{"compound": "3C-SiC", "space_group": "F-43m", "system": "Pb on C's site, charge +3, 3 unpaired electrons", "method": "r²SCAN", "separation between the lead atom and each of its 4 nearest silicon atoms [angstrom]": 2.41, "Pb–Si bond-stretching force constant (4 nearest Si neighbours) [eV/Å²]": 12.0}